1. EuBe₃Al₂O₇ [Cm, monoclinic]: r²SCAN+U, with Eu²⁺ and U = 5 eV position of the lowest unoccupied 4f level (r2SCAN+U) 12.9 eV, highest filled 4f level in r2SCAN+U 2.2 eV
2. EuBrCl [P4/nmm]: r²SCAN+U, with Eu²⁺ and U = 5 eV position of the lowest unoccupied 4f level (r2SCAN+U) 11.1 eV, highest filled 4f level in r2SCAN+U 0.8 eV
3. EuRhGa₂ [Cmcm, orthorhombic]: r²SCAN+U, with Eu²⁺ and U = 5 eV position of the lowest unoccupied 4f level (r2SCAN+U) 8.9 eV, highest filled 4f level in r2SCAN+U -1.3 eV
4. EuGaBS₄ [I222, orthorhombic]: r²SCAN+U, with Eu²⁺ and U = 5 eV position of the lowest unoccupied 4f level (r2SCAN+U) 10.8 eV, highest filled 4f level in r2SCAN+U 0.2 eV
5. Eu₂(SO₄)F₂ [C2, monoclinic]: r²SCAN+U, with Eu²⁺ and U = 5 eV position of the lowest unoccupied 4f level (r2SCAN+U) 13.1 eV, highest filled 4f level in r2SCAN+U 2.4 eV
6. EuThF₆ [P6̄m2, hexagonal]: r²SCAN+U, with Eu²⁺ and U = 5 eV position of the lowest unoccupied 4f level (r2SCAN+U) 15.4 eV, highest filled 4f level in r2SCAN+U 4.6 eV
7. rock salt EuTe [Fm3̄m, cubic]: r²SCAN+U, with Eu²⁺ and U = 5 eV position of the lowest unoccupied 4f level (r2SCAN+U) 9.2 eV, highest filled 4f level in r2SCAN+U -1.1 eV
8. EuF2 [P4/nmm]: r²SCAN+U, with Eu²⁺ and U = 5 eV position of the lowest unoccupied 4f level (r2SCAN+U) 15.1 eV, highest filled 4f level in r2SCAN+U 4.3 eV
9. EuIrSn₂ [Cmcm, orthorhombic]: r²SCAN+U, with Eu²⁺ and U = 5 eV position of the lowest unoccupied 4f level (r2SCAN+U) 8.9 eV, highest filled 4f level in r2SCAN+U -1.5 eV
10. EuSeO₃ [Ama2, orthorhombic]: r²SCAN+U, with Eu²⁺ and U = 5 eV position of the lowest unoccupied 4f level (r2SCAN+U) 12.9 eV, highest filled 4f level in r2SCAN+U 2.1 eV
11. EuAuGe [Imm2, orthorhombic]: r²SCAN+U, with Eu²⁺ and U = 5 eV position of the lowest unoccupied 4f level (r2SCAN+U) 8.5 eV, highest filled 4f level in r2SCAN+U -1.7 eV
12. SrEuP₂O₆ [P3m1, trigonal]: r²SCAN+U, with Eu²⁺ and U = 5 eV position of the lowest unoccupied 4f level (r2SCAN+U) 11.7 eV, highest filled 4f level in r2SCAN+U 0.9 eV